monoclinic Si4GeCSn2 (#8), (001) biaxial strain, ε_∥ = +1.5%, ε_⊥ = 0 / PBEsol / density of states within about 0.2 eV of the Fermi energy: 0.125 states/eV per atom / E_strain: 5.328 meV per atom / mean in-plane stress σ_∥ (positive = tensile): 2.743 GPa
rhombohedral HfVCSi (#160) / r2SCAN / density of states within about 0.2 eV of the Fermi energy: 0.492 states/eV per atom / ⟨v_F⟩: 3.678 10⁵ m/s / DOS spin polarization near E_F: 8.47 % / largest on-site spin moment: 0.681 Bohr magnetons
hexagonal MgNiAsCl (#187) / SCAN / density of states within about 0.2 eV of the Fermi energy: 0.801 states/eV per atom / ⟨v_F⟩: 2.146 10⁵ m/s / DOS spin polarization near E_F: -50.60 %
hexagonal Ru9Rh (#187), (0001) biaxial strain, ε_∥ = +2.4%, ε_⊥ = 0 / PBEsol / density of states within about 0.2 eV of the Fermi energy: 0.898 states/eV per atom / E_strain: 35.68 meV per atom / mean in-plane stress σ_∥ (positive = tensile): 16.90 GPa
CuAl2 (I4/mmm) / vdW-DF-C09 / density of states within about 0.2 eV of the Fermi energy: 0.336 states/eV per atom / ⟨v_F⟩: 11.71 10⁵ m/s
CoCuSi4 (R-3m) / WC / density of states within about 0.2 eV of the Fermi energy: 0.276 states/eV per atom
cubic La2RuCoO6 (#225) / LDA / density of states within about 0.2 eV of the Fermi energy: 0.541 states/eV per atom / DOS spin polarization near E_F: -51.93 % / largest on-site spin moment: 1.476 Bohr magnetons
tetragonal ThSbTe (#129), (001) biaxial strain, ε_∥ = +1.5%, ε_⊥ = 0 / r2SCAN+rVV10 / density of states within about 0.2 eV of the Fermi energy: 0.386 states/eV per atom
trigonal PbReS2Se2 (#156) / LDA / density of states within about 0.2 eV of the Fermi energy: 0.789 states/eV per atom
rhombohedral TiCr3O6 (#146), +3% [1-100]/[0001] shear strain / PBE / density of states within about 0.2 eV of the Fermi energy: 0.399 states/eV per atom / DOS spin polarization near E_F: -96.00 % / largest on-site spin moment: 2.354 Bohr magnetons / E_strain: 2.723 meV per atom / σ_shear: 3.064 GPa
trigonal HfW2N3 (#164) / PBEsol / density of states within about 0.2 eV of the Fermi energy: 0.414 states/eV per atom
monoclinic ordered Sn0.625Ge0.375 (#8), +2% strain applied along the [010] axis / LDA / density of states within about 0.2 eV of the Fermi energy: 0.090 states/eV per atom
monoclinic Pt3Ag5 (#6) / PBEsol / density of states within about 0.2 eV of the Fermi energy: 0.491 states/eV per atom
tetragonal RuNiSi4 (#123) / LDA / density of states within about 0.2 eV of the Fermi energy: 0.349 states/eV per atom
tetragonal NdAu2Sn2 (#139) / PBEsol / density of states within about 0.2 eV of the Fermi energy: 1.446 states/eV per atom / DOS spin polarization near E_F: 77.48 % / largest on-site spin moment: 3.209 Bohr magnetons
orthorhombic ordered PtSi0.5Ge0.5 (#26), lattice fixed to that of Ni2SiGe / PBEsol / density of states within about 0.2 eV of the Fermi energy: 0.197 states/eV per atom